DFT results

[rVV10] C10H10FeN4O10 (P-1): me* = 5.16 m_e